| crystal | case | theory | remark | vertical level above valence band of 4H-SiC (charge -1 to -2) [eV] | relaxation energy after the vertical transition (charge -1 to -2) [eV] | vertical level above valence band of 4H-SiC (charge -2 to -1) [eV] | relaxation energy after the vertical transition (charge -2 to -1) [eV] | mass-weighted displacement ΔQ between the charge states (-1/-2) [amu^½ Å] |
|---|---|---|---|---|---|---|---|---|
| interstitial C at the interfaces of SiO2 with both polar surfaces of 4H-SiC | d = 6.8 Å on the 4H-SiC side of interface 1 with SiO2, Si face (0001), bonding 1C+2Si (q = +2), 1C+3Si (q = -2) | HSE | one site in one model; this method missed its lab check; includes rebonding | 3.79 | 1.03 | 2.18 | 0.58 | 11.2 |